Calculated properties

compound	symmetry	system	theory	remark	result
triclinic BaPtSe6	P-1	-	r2SCAN	without LO-TO splitting	highest optical phonon frequency at Γ 267 cm^-1
monoclinic Ca4Sn2Te3Se3	C2/m	-	HSE06	-	calculated energy gap 1.82 eV
triclinic Pt5Ga	P-1	-	PET-OMat-S (machine-learned potential)	-	volume 15.4 Å^3/atom
orthorhombic HfTiSi2O8	C222	uniaxial strain ε = -0.75% along [010]	r2SCAN	-	distance from hafnium to the furthest atom in its first coordination sphere 2.109 Å; average transverse strain 0.240 %
tetragonal TiAu2	I4/mmm	-	r2SCAN+SOC	-	density of states within about 0.2 eV of the Fermi energy 0.474 states/eV per atom; largest atomic spin magnetic moment 0.410 μ_B; magnitude of the largest atomic orbital magnetic moment 0.053 μ_B
trigonal ordered Hg0.2Zn0.8Te	P3m1	-	r2SCAN	-	volume 29.9 Å^3/atom
hexagonal CaZnGe	P63/mmc	-	HISS	-	volume 21.9 Å^3/atom
trigonal In2ZrF6	P-3m1	-	rVV10	-	E_f -2.96 eV/atom
rhombohedral CsClF6	R-3	+1.6% (0001) biaxial strain	r2SCAN+D3(BJ)-ATM	-	static relative permittivity 8.5
tetragonal HgAt2	P42/nmc	-	PET-MAD-S 1.6+D3(BJ) (machine-learned potential)	-	bulk elastic modulus 17 GPa
orthorhombic LaLuCo2Si2	Imma	-	r2SCAN	-	lowest ω_opt(Γ) (< 0 if imaginary) 91.56 cm^-1
orthorhombic TaSi	Cmcm	-	AM05	-	calculated energy gap 0.00 eV